VNO2F6 (Cmmm)
functional: r²SCAN+D3(BJ)
remark: doubtful
volume: 12.3 Å³/atom

Cu3GeN (Pm-3m)
functional: GGA-PBEsol
bulk modulus: 146 GPa

Sr4Zn (Pm-3m, #221)
functional: GGA-PBEsol
remark: doubtful
density of states within about 0.2 eV of the Fermi level: 1.564 states/eV per atom

Heusler MnCo2Si (Fm-3m, #225), (001) in-plane biaxial strain of +1%
functional: PET-OMat-S (machine-learned potential)
energy relative to the unstrained cell: 1.630 meV/atom
mean in-plane stress, positive in tension: 2.430 GPa

BaPtTe (P63/mmc, #194)
functional: SCAN
remark: doubtful: it includes the strain energy of another functional's geometry
energy of formation: -1.33 eV/atom

Pb6SSe5 (C2/m, #12)
functional: r²SCAN
energy of formation: -0.68 eV/atom

VNb3 (P4/mmm)
functional: HSE
calculated band gap: 0.00 eV

Ti2Cd (I4/mmm, #139)
functional: HISS
remark: without LO-TO splitting
top optical phonon: 312 cm-1

AgZn2InSe4 (I-42m), -3% biaxial strain in the (001) plane
functional: GGA-PBEsol
remark: without LO-TO splitting
top optical phonon: 225 cm-1

dicobalt nitride (Co2N) (Pnnm, #58), (001) in-plane biaxial strain of +2.4%
functional: r²SCAN
longest distance from Co to its first shell of neighbours: 1.895 Å
strain normal to the (001) plane: -2.269 %

K2Li4BiSb (Pmm2, #25), -2.25% [001] uniaxial strain
functional: GGA-PBEsol
remark: without LO-TO splitting
top optical phonon: 385 cm-1

CaTiNbIr2 (I-4m2, #119)
functional: r²SCAN
density of states within about 0.2 eV of the Fermi level: 0.573 states/eV per atom
Drude plasma energy (mean over directions): 3.354 eV
Drude plasma energy (in the basal plane): 3.234 eV
Drude plasma energy (along c): 3.582 eV
resistivity times mean free path, ρλ (mean over directions): 18.36 10⁻¹⁶ Ω m²
resistivity times mean free path, ρλ (in the basal plane): 20.47 10⁻¹⁶ Ω m²

ordered ZnYCuAs1.5P0.5 (Cm, #8), (001) in-plane biaxial strain of +2%
functional: r²SCAN
lowest optical phonon at the zone centre (negative if imaginary): 62.95 cm⁻¹

manganese sulfide (MnS) (Cmc21, #36), in the unit cell of MnSe
functional: GGA-PBEsol
net moment: 0.00 μB/atom

GeSc4STe6 (P-3m1)
functional: rVV10
remark: without LO-TO splitting
top optical phonon: 255 cm-1

VGe (P213, #198)
functional: rSCAN
remark: doubtful: it includes the strain energy of another functional's geometry
energy of formation: -0.27 eV/atom

SrCdWMoO8 (I-4, #82)
functional: GGA-PBEsol
mean electron mass: 0.95 m_e

MoSi5C6 (P3m1, #156)
functional: r²SCAN
volume: 10.8 Å³/atom

RbNaCdSnS4 (I-4, #82)
functional: revPBE0+SOC
calculated smallest direct gap: 3.786 eV

Sc2HfGa5 (I4mm, #107)
functional: vdW-DF3-opt1
density of states within about 0.2 eV of the Fermi level: 0.485 states/eV per atom

Ca3PBr3 (Pm-3m), -0.5% uniaxial strain along [001]
functional: r²SCAN
remark: without LO-TO splitting
top optical phonon: 234 cm-1

InAl2NAs2 (P3m1, #156), (0001) in-plane biaxial strain of -0.5%
functional: rMS-RPBEl
energy relative to the unstrained cell: 0.648 meV/atom
mean in-plane stress, positive in tension: -0.872 GPa

barium orthostannate (Ba2SnO4) (P21/m, #11)
functional: HSE
mean distance from Sn to its 4 nearest neighbours: 1.955 Å

Si3N2O3 (Cmcm, #63)
functional: r²SCAN
remark: doubtful: it relaxed to a cell whose proportions differ from the given one's by over 8%
hole mass (harmonic mean over directions): 1.015 m_e
shear modulus (Hill average): 130.3 GPa
Young's modulus (Hill average): 327.4 GPa
Poisson's ratio (Hill average): 0.257
longitudinal speed of sound in a polycrystal: 10.42 km/s